Simulation summary

Compound & Case & Method & Remark & Result \\
\hline
Si0.5Ge0.5(100)-(2×1), with one F on each dimer atom & etch step (*GeF)(*Si)2SiF + HF(g) → (*GeF)(*Si)SiF2 + *SiH (HF breaking the Si-Si back bond), at the Si that starts bonded to F at 1.60, Si at 2.35, Si at 2.36 and Ge at 2.47 Å, whose 2.36 Å bond breaks, 1.22 nm² cell & HSE06-D3(BJ)//r2SCAN+rVV10 with a ωB97M-V cluster correction & not checked against measurements; one random arrangement of the alloy & adsorption energy ΔE$_{ads}$ of the unreacted species (more negative = more strongly bound) -0.51 eV; ΔE$_{rxn}$ from isolated reactants to product -0.92 eV \\
α-cristobalite SiO$_2$(101) with 4.9 ≡Si-OH per nm² (one OH per surface Si bearing it) & etch step (*NH)2(*O)SiF + H(g) → (*NH)(*O)SiHF + *NH• (H• breaking the Si-N back bond, from the Si side; NH in place of two of the site's O neighbours), surface area of 1.63 nm² per cell & ωB97M-V//r2SCAN+rVV10 & not checked against measurements & adsorption energy E$_{ads}$ prior to reaction, with negative values for exothermic adsorption 0.03 eV \\
NH$_2$/NH-terminated β-Si$_3$N$_4$(0001) (6.0 NH$_2$ nm⁻², 6.0 NH nm⁻²) & reaction N-HfCl2(NH2)* + NH3 → N-HfCl(NH2)2* + HCl (co-reactant's ligand exchange; following N-H* + HfCl4 → N-HfCl3* + HCl and then N-HfCl3* + NH3 → N-HfCl2(NH2)* + HCl; the grafted Hf is bonded to one N and three NH2 of the surface), A = 1.50 nm² per surface cell & HSE06-D3(BJ)//r2SCAN+rVV10 & not checked against measurements & E$_{ads}$ of the unreacted molecule (negative = bound) -0.46 eV; reaction energy after desorption of the gaseous product, relative to the separated reactants 1.37 eV; ΔE$_{rxn}$ from the separated reactants to the adsorbed products, prior to desorption -0.45 eV; E$_{des}$ of the gaseous product 1.81 eV \\
otherwise H-covered Si(110) & reaction Si2H6(g) → SiH3* + SiH3* (dissociative adsorption) at two top atoms that surface each other across a trough (bare Si and bare Si), 1.25 nm² cell & rev-vdW-DF2//r2SCAN+rVV10 & not checked against measurements & E$_{ads}$ of the unreacted molecule (negative = bound) -0.29 eV; energy of reaction, from isolated reactants to product -2.37 eV \\
bare amorphous Al2O3 & ligand transfer O* + Hhfac → O-H* + hfac*, which hands hfac to a top Al atom (originally bonded to 3 O), 1.11 nm² cell & RPBE//r2SCAN+rVV10 & not checked against measurements; one patch of a glass that a learned potential made & adsorption energy E$_{ads}$ prior to reaction, with negative values for exothermic adsorption 0.00 eV; reaction energy referenced to the separated reactants -1.76 eV; reaction energy (from the separated reactants to the product, in the surface's lowest form found) -1.82 eV \\
GaN(11$\bar{2}$0) (clean surface) & reaction N2H4(g) → N2H3* + H* (dissociative adsorption; N2H3 goes to the Ga atom and H to the N atom) at two bonded surface atoms (bare Ga and bare N), in-plane supercell area of 1.14 nm² & HSE06-D3(BJ)//r2SCAN+rVV10 & not checked against measurements & binding energy of the reactant to the surface (negative if bound) -2.04 eV; reaction energy ΔE$_r$ with respect to the isolated reactants -2.01 eV \\
otherwise H-covered Ge(110) & reaction Si2H6(g) → Si2H5* + H* (dissociative adsorption) at two bonded surface atoms (bare Ge and bare Ge), 1.36 nm² cell & HSE06-D3(BJ)//r2SCAN+rVV10 with a CCSD(T) cluster correction & not checked against measurements & E$_{ads}$ of the unreacted molecule (negative = bound) -0.51 eV; energy of reaction, from isolated reactants to product -1.82 eV \\
hydroxylated monoclinic-phase HfO$_2$ ($\bar{1}$11), OH site density 2.3 per nm² terminal plus 2.3 per nm² bridging & reaction O-H* + Hf(OiPr)4 → O-Hf(OiPr)3* + iPrOH (first ligand exchange), A = 1.31 nm² per surface cell & HSE06-D3(BJ)//r2SCAN+rVV10 & not checked against measurements & E$_{ads}$ of the unreacted molecule (negative = bound) -4.19 eV; reaction energy after desorption of the gaseous product, relative to the separated reactants -3.35 eV; ΔE$_{rxn}$ from the separated reactants to the adsorbed products, prior to desorption -3.61 eV; E$_{des}$ of the gaseous product 0.26 eV \\
bare anatase TiO2(101) & etch step *TiCl + HCl(g) → *TiCl-Cl + H (on 1 O) (HCl splitting its H-Cl bond; once the site has reacted with 1 HCl), 1.16 nm² cell & ωB97M-V//r2SCAN+rVV10 & not checked against measurements & adsorption energy E$_{ads}$ prior to reaction, with negative values for exothermic adsorption -0.64 eV \\
H-terminated 4H-SiC(0001) with bilayer steps & reaction NH2(g) + H* → NH3(g) (abstraction by a radical) at a surface C atom at a step's edge, A = 2.62 nm² per surface cell & HSE06-D3(BJ)//r2SCAN+rVV10 & not checked against measurements & E$_{ads}$ of the unreacted molecule (negative = bound) -0.22 eV; reaction energy after desorption of the gaseous product, relative to the separated reactants -0.37 eV; ΔE$_{rxn}$ from the separated reactants to the adsorbed products, prior to desorption -0.63 eV; E$_{des}$ of the gaseous product 0.26 eV \\